DFT results

Calculations on the gas-phase ligand exchange CrO2Cl2 + SiH(CH3)3 → CrH(O)2Cl + SiCl(CH3)3 with PW6B95-D3(BJ)//ωB97X-D3(BJ) (remark: not checked against measurements) yield an enthalpy barrier at 298 K with respect to the free reactants on the singlet potential energy surface of 64.5 kJ mol⁻¹.

Calculations on HBr on the bare surface of amorphous HfO2 (adsorbed without dissociation, 0.84/nm²) with RPBE-D3//r2SCAN+rVV10 (remark: not checked against measurements; one small patch, and a learned potential made the glass; at best metastable, as a reacted form is lower in r2SCAN+rVV10) yield an E_slab+ads − E_slab − E_ads,free of -0.45 eV.

Calculations on the homogeneous gas-phase protolytic reaction between TiFI3 and HF producing TiF2I2 and HI with ωB97X-D3(BJ) yield an interatomic distance R(Ti-F) of the newly created bond in the first product of 1.73 Å, a MBO(Ti–F) for the new bond in the first product of 1.03, a Hirshfeld atomic charge of titanium in product 1 of 0.49 e, a r_H–I (new bond in product 2) of 1.61 Å and a Mayer bond order of the new H-I bond in the second product of 0.99.

Calculations on an ordered monolayer of the amine C18H39N (R-NH2 → RNH2*, R = octadecyl) on unfunctionalized RuO2(110) (3.4 molecules/nm², 2 per cell) with rev-vdW-DF2 (remark: this kind of calculation missed its lab check; r2SCAN+rVV10's magnetism here may be an artefact; such tilts were far too large; without spin, though the layer may be magnetic) yield an average chain tilt angle with respect to the surface normal of 55 °.

Calculations on the reaction SiI2* → SiI* + I* on Si-terminated TaSi2(10-12) precovered with 15.7 Si per nm² (1.53 nm² cell) with harmonic transition-state theory on r2SCAN+rVV10//rev-vdW-DF2 (remark: the same calculation in rev-vdW-DF2 missed its lab check on clean surfaces' barriers; the barrier may be too high, as the path starts above the reactants' lowest state; counts from the reactant's rearranged layer; the top may be too high, as its layer is in a higher form than the reactant's; the layer is metastable) yield a log10 of the fraction of gas-phase collisions with the surface that lead to reaction at 300 °C of 0.0.

With ωB97M-V//ωB97X-D3(BJ), we obtain for the gas-phase dissociation Ti(SiH3)(NMe2)3⁺ (rearranged) → Ti(SiH3)(NMe2)2⁺ (rearranged) + NMe2 (remark: not checked against measurements; a ground state's spin is unsure) a ΔE_diss(0 K) of 3.58 eV.

Calculations on an O vacancy near the interface of GeO2 on Ge(001) (4.8 Å into the amorphous GeO2 from interface 1, at a site bonded to 2 Ge) with HSE06 hybrid DFT (remark: one site in one model; this method missed its lab check) yield an effective correlation energy U_eff at charge state 0 of 1.71 eV.

With r2SCAN+rVV10, we obtain for Pt on Ge's site in cristobalite-like GeSe2 (space group I-42d) a Pt–Se nearest-neighbour bond length for charge +1 of 2.38 Å, a distance of the Pt atom from the lattice site, charge +1 of 0.21 Å, a Pt–Se nearest-neighbour bond length for charge -1 of 2.43 Å, a distance of the Pt atom from the lattice site, charge -1 of 0.25 Å, a Pt–Se nearest-neighbour bond length for charge -2 of 2.45 Å and a distance of the Pt atom from the lattice site, charge -2 of 0.05 Å.